Simulation summary

[PBEsol on rescaled r2SCAN geometries] copper (Fm3̄m), Mo-P pair (Mo on Cu's site and P on Cu's site), separated by 3.58 Å, their lattice sites by 3.57 Å, 4 host atoms adjacent to both, 108-site supercell (remark: the same calculation in r2SCAN missed its lab check on indium's pairs in Cu and Ag): binding energy E_b (positive values indicate an attractive interaction) = -0.103 eV